Computed values

dissociation of adsorbed Al(CH₃)Cl into adsorbed AlCl and CH₃ on the Al-terminated (110) surface of D0₂₃ ZrAl₃ was studied in harmonic transition-state theory on rev-vdW-DF2 (remark: this method missed its lab check on barriers), where its log10 of the forward rate constant in s⁻¹ (200 °C) equals 8.0, its log10 of the forward rate constant in s⁻¹ (300 °C) equals 8.7, its log10 of the forward rate constant in s⁻¹ (400 °C) equals 9.2 and its log10 of the backward rate constant in s⁻¹ (300 °C, per site at unit coverages) equals 12.0.

O2 adsorbed on fluorinated monoclinic ZrO2(001), with 7.5 bridging F per nm² (coverage 0.93 per nm², intact) was studied in ωB97M-V//r2SCAN+rVV10 (remark: not checked against measurements), where its adsorption energy (negative if bound) equals -0.26 eV.

An O atom (bonded to 1 Ga and 3 Zn; 3.03 Å from the defect) at interstitial H (charge -1; as H on metal; nearest metals Zn at 1.6 Å, In at 2.2 Å, Zn at 2.6 Å, Ga at 2.7 Å and Ga at 3.1 Å) in amorphous In-Ga-Zn-O (In:Ga:Zn = 1:3:6) was studied in r2SCAN (remark: not checked against measurements; a learned potential made the glass; usually not the lowest form at this charge; includes a lasting rearrangement of the glass; without the cell's charged background, about 0.2 eV higher per unit of positive charge; with the core hole its sign may differ), where its initial-state O 1s binding-energy shift (relative to its element's mean in the defect-free film) equals -0.10 eV and its initial-state O 1s binding-energy shift (relative to the same atom without the defect) equals 0.01 eV.

Within r2SCAN on HSE06 geometries, a Cd atom occupying a Sn lattice site (CdSn) in rutile SnO₂ (P4₂/mnm) (charge +1, spin 3/2, about C1 symmetry, nucleus: Sn with 6 O at 2.01 to 2.11 Å, 2.11 Å from the atom with the most spin, mean of 2 alike) is found to have a net spin on the atom (in its Voronoi cell) of -0.007 electrons.

A Zn atom (bonded to 4 O; 3.87 Å from the defect) at an O vacancy (charge 0; the missing O was bonded to 4 In; nearest metals In at 1.4 Å, In at 2.0 Å, In at 2.4 Å, In at 2.5 Å and Zn at 3.3 Å) in amorphous indium-zinc oxide (1:1 In:Zn) was studied in r2SCAN (remark: such values missed their lab check; a learned potential made the glass), where its quadrupole coupling C_Q of ⁶⁷Zn equals 20.1 MHz and its field-gradient asymmetry η equals 0.84.

Within HSE06, a pair made of a Be atom occupying an Al lattice site and a Li atom occupying an Al lattice site (BeAl–LiAl) in AlN (lowest-energy configuration for each charge state) (remark: the pair may not be bound; not checked against measurements) is found to have a transition level above valence band (-1/-2) of 1.59 eV, a pressure coefficient of the transition level's height above the valence band (-1/-2) of 2 meV/GPa and a pressure coefficient of the transition level's depth below the conduction band (-1/-2) of 41 meV/GPa.

Within rev-vdW-DF2, the reaction Hf(CH3O)(MeCp)2(CH3)(NH3)* → Hf(CH3O)(MeCp)2(CH3)* + NH3* on Hf/N-terminated HfN(100) (remark: this method puts whole depositions too far uphill) is found to have a reaction energy (each species adsorbed separately) of -0.26 eV.

Within harmonic transition-state theory on r2SCAN+rVV10//rev-vdW-DF2, the reaction Al(iPr-amd)* → Al* + iPr-amd* on Al-terminated Ni2Al3(10-11) (iPr-amd: N,N'-diisopropylacetamidinate) (remark: the same calculation in rev-vdW-DF2 missed its lab check on barriers; DFT didn't follow the whole path) is found to have a log10 of the forward rate constant in s⁻¹ (200 °C) of 3.2, a log10 of the forward rate constant in s⁻¹ (300 °C) of 5.0, a log10 of the forward rate constant in s⁻¹ (400 °C) of 6.3 and a log10 of the backward rate constant in s⁻¹ (300 °C, per site at unit coverages) of -1.9.

the reaction of the HF₂⁻ anion with TaO(OH)₂–OTaO(OH)₂ (model compound for Ta₂O₅) that cleaves the Ta–O linkage in water (plus 6 explicit H2O, etchant conc. 1 M, route beginning with attachment of the incoming group to the metal) was studied in r2SCAN-D4/SMD//B3LYP-D4 (remark: this method missed its lab check; the change with temperature is unreliable; rough, as its top isn't a saddle; the metal has fewer neighbors than in many solids, so may react far more easily than its film; the metal may hold too few waters; ωB97M-V's barriers on metals are below measured ones; forms with a further bridge, which can be much lower, were left out), where its log10 of the Eyring rate per bond in s⁻¹ (80 °C, 1 mol/L of etchant) equals 3.5.

An O atom (of a hydroxyl; neighbours Ga at 2.04 Å (which has 5 O), In at 2.23 Å (6 O), In at 2.32 Å (6 O); H at 0.969 Å; 0.97 Å from the defect) at interstitial H (charge -1; as a hydroxyl; nearest metals Ga at 2.5 Å, In at 2.7 Å, In at 2.9 Å, In at 2.9 Å and In at 3.0 Å) in amorphous In-Ga-Zn-O (In:Ga:Zn = 3:2:1) was studied in LAK ΔSCF on r2SCAN geometries (remark: a learned potential made the glass; it may ionize in a larger cell; metals trap two of the electrons, and in HSE06 such forms are almost never as stable as charge +1; includes a lasting rearrangement of the glass; without the cell's charged background, about 0.2 eV higher per unit of positive charge), where its core-level O 1s binding-energy shift (relative to its element's mean in the defect-free film) equals 1.88 eV.

Within r2SCAN, a Ga atom (with a share of the trapped electrons; neighbours O at 1.85, 1.87 and 1.90 Å; nearest metal In at 2.79 Å; 1.66 Å from the defect) at an O vacancy with one H 3.7 Å away (charge -1; as H on metal; the missing O was bonded to 4 In; the metals nearest to the vacant site are Ga at 1.7 Å, In at 1.7 Å, In at 1.8 Å, In at 3.2 Å and Zn at 3.6 Å) in amorphous In-Ga-Zn oxide (In:Ga:Zn = 4:1:1) (remark: such values missed their lab check; a learned potential made the glass; it may ionize in a larger cell; metals trap two of the electrons, and in HSE06 such forms are almost never as stable as charge +1; the sign means little, as η is near 1) is found to have a quadrupole coupling C_Q of ⁷¹Ga of 9.7 MHz and a field-gradient asymmetry η of 0.83.

Within DD-PBE0 on HSE06 geometries, a pair made of a Be atom occupying a B lattice site and a N vacancy (BeB–VN) in hexagonal BN (at the measured lattice, charge +1, spin 1/2, about Cs symmetry, nucleus: B with 3 N at 1.40 to 1.48 Å, 2.57 Å from the atom with the most spin, mean of 2 alike) (remark: this charge is never the stable one) is found to have an isotropic ¹¹B hyperfine coupling a of 7.32 MHz, an axial ¹¹B hyperfine coupling b (A∥ = a + 2b) of 1.00 MHz, a quadrupole coupling eQVzz/h of ¹¹B of 3.64 MHz and a net spin on the atom (in its Voronoi cell) of 0.003 electrons.